First-principles data

When the reaction N2* → 2 N* on Mo(110) precovered with 7.1 NH per nm² (1.12 nm² cell) is calculated with harmonic transition-state theory on RPBE//rev-vdW-DF2 (remark: the layer has a lower arrangement that the search missed; the layer rearranges into a higher form than its reference, and a lower one may exist; the search may have missed a lower arrangement of the layer; any barrier to entering the layer is left out), the log10(reaction probability per collision from the gas) at 300 °C, site blocking by the layer ignored is -8.0.
When N2H4* dissociation into NH2NH* + H* on the Rh(111) surface at an acac coverage of 1.3 nm⁻² (1.57 nm² cell, acac: acetylacetonate) is calculated with harmonic transition-state theory on optB88-vdW//rev-vdW-DF2 (remark: the same calculation in rev-vdW-DF2 missed its lab check on clean surfaces' barriers; any barrier to entering the layer is left out), the log10(reaction probability per collision from the gas) at 300 °C, site blocking by the layer ignored is 0.0.
We ran harmonic transition-state theory on rev-vdW-DF2 on the reaction Al(CH3CH(CH2)CH3)3* → Al(CH3CH(CH2)CH3)2* + CH3CH(CH2)CH3* on Al-terminated θ-CuAl2(001) precovered with 15.9 Al per nm² (cell cross-section 1.83 nm^2) (remark: this method missed its lab check on clean surfaces' barriers; the surface itself rearranges; no saddle was found on the path; may be too fast, as any rise to the separated fragments isn't counted) and found that its log10 of the reactive sticking probability at 300 °C is 0.0.
We ran harmonic transition-state theory on r²SCAN+rVV10//rev-vdW-DF2 on the reaction HI* → H* + I* on Ru(0001) precovered with 5.9 I per nm² (1.02 nm² cell) (remark: the same calculation in rev-vdW-DF2 missed its lab check on clean surfaces' barriers; any barrier to entering the layer is left out; the saddle is mainly another motion than the bond's breaking) and found that its log10(reaction probability per collision from the gas) at 300 °C, site blocking by the layer ignored is 0.0.